Simulation summary

At the DFT (r2SCAN) level, HfPd3Pt4 [Immm] shows a heat of formation of -0.54 eV/atom.

At the r²SCAN+rVV10 level, Ba2TiS4 [P21/m] shows a heat of formation of -2.14 eV/atom.

According to r²SCAN+rVV10, YInSn2Br8 [P2/m] has a heat of formation of -1.19 eV/atom.

According to DFT (r2SCAN), Ag₂RbPS₄ [I4̄2m] has a heat of formation of -0.59 eV/atom.

According to r²SCAN+U+rVV10, CoICl [Pna21] has a heat of formation of -0.61 eV/atom.

According to DFT (r2SCAN), InTl₂KF₆ [I4/m] has a heat of formation of -2.54 eV/atom.

At the r²SCAN+U level, MgCr₃S₆O₂₄ [P1] shows a heat of formation of -1.75 eV/atom.

According to r²SCAN+rVV10, C₈H₁₃F₂N₃O₃S [P2₁] has a heat of formation of -0.50 eV/atom.

At the r²SCAN+rVV10 level, GdAgCs₂Cl₆ [Fm3̄m] shows a heat of formation of -2.21 eV/atom.

According to r²SCAN+rVV10, KNaSc2Cl8 [P2/m] has a heat of formation of -2.38 eV/atom.

According to DFT (r2SCAN), PtPdLa₂Ge₄ [Amm2] has a heat of formation of -0.95 eV/atom.

According to r²SCAN+U, CaCu3Cr4O12 [Im-3] has a heat of formation of -1.88 eV/atom.

At the r²SCAN+rVV10 level, C₁₈H₁₆AuCl₂N₂P [P1̄] shows a heat of formation of -0.05 eV/atom.

At the r²SCAN+rVV10 level, Cs5BaI8 [I-4] shows a heat of formation of -1.69 eV/atom.

At the r²SCAN+rVV10 level, PaGeSe3 [Pmc21] shows a heat of formation of -1.01 eV/atom.

At the DFT (r2SCAN) level, NbNpCsO₆ [Imma] shows a heat of formation of -2.89 eV/atom.

According to r²SCAN+rVV10, C17H16AgClN2 [P-1] has a heat of formation of -0.03 eV/atom.

At the r²SCAN+U level, Ni₂ZnSbO₆ [R3] shows a heat of formation of -1.41 eV/atom.

At the r²SCAN+rVV10 level, KTlZnCl4 [P21/m] shows a heat of formation of -1.65 eV/atom.

According to r²SCAN+rVV10, C₁₄H₁₂O₈S₄ [P1̄] has a heat of formation of -0.34 eV/atom.

At the DFT (r2SCAN) level, La8Ge5P [I-4] shows a heat of formation of -1.06 eV/atom.

According to r²SCAN+rVV10, PuSc₂Li₃Te₆ [C2/m] has a heat of formation of -1.35 eV/atom.

At the r²SCAN+rVV10 level, BiPdNp [F4̄3m] shows a heat of formation of -0.72 eV/atom.

According to DFT (r2SCAN), Cu₃Bi₂O₈ [P2₁/c] has a heat of formation of -0.79 eV/atom.